Simulation summary

When the (110) surface of NbMo3 (Fm-3m) (4.5 Å film) is calculated with r²SCAN+D3(BJ)-ATM, the E_vac − E_F is 4.33 eV.
We ran GGA-PBEsol on the (10-10) face of Rb2NaRhCl6 (P-3m1) (12.0 Å slab) and found that its E_vac − E_CBM is 3.37 eV.
When Sc4AsSb2Bi (P2/m) is calculated with DFT-LDA, the density of states N(E) averaged over approximately E_F ± 0.4 eV is 0.222 states/eV per atom.
We ran GGA-PBEsol on HfTa4Ti3Si4 (Amm2) and found that its formation energy is -0.70 eV/atom.
We ran r²SCAN on the (11-20) face of RuCo3 (P-6m2) (5.1 Å slab) and found that its density of states N(E) averaged over approximately E_F ± 0.2 eV is 1.123 states/eV per atom, its spin polarisation of the electronic states near the Fermi level is -21.42 % and its largest single-site spin moment (m_max) is 2.036 μB.
We ran HSE on a substitutional Ni impurity at the Cr site in Cr2Si2O7 (C2/m) (1 in every 6 substituted) (remark: not the ground state) and found that its computed max. energy gap near E_F is 3.654 eV, its computed energy gap between occupied and unoccupied states is 0.000 eV, its cell spin magnetic moment is 16 μB and its largest single-site spin moment (m_max) is 2.836 μB.
We ran DFT-LDA on TiRuIr2O8 (Imm2) (remark: doubtful: it includes the strain energy of another functional's geometry) and found that its formation energy is -1.74 eV/atom.
When Ba2SrCl6 (Immm) is calculated with GGA-PBEsol, the isotropic shear modulus μ (Hill approximation) is 13.38 GPa, the Hill-averaged Young's modulus is 35.60 GPa, the Poisson's ratio from the Hill-averaged bulk and shear moduli is 0.330, the isotropic aggregate V_P is 3.870 km/s and the polycrystalline shear wave velocity is 1.949 km/s.
We ran HSE03 on a substitutional As impurity at the Ge site (site 2 of 7) in SnGe6 (Imm2) (1 in every 24 substituted) and found that its density of states N(E) averaged over approximately E_F ± 0.4 eV is 0.144 states/eV per atom.
We ran SevenNet-0 (machine-learned potential) on RhSb3Se3S5 (Cm) (remark: doubtful: it includes the strain energy of another functional's geometry) and found that its formation energy is -0.20 eV/atom.
When a substitutional Zn impurity at the As site in AsSBr (P21/m) (1 in every 8 substituted) is calculated with HSE06+D3(BJ) (remark: doubtful: it includes the strain energy of another functional's geometry), the ΔE_sub is -0.67 eV.
When a neutral Al-on-As antisite defect in In2Al2AsSb3 (P1) (32-atom simulation cell, with respect to the elemental phases) is calculated with r²SCAN, the E_form is 2.67 eV.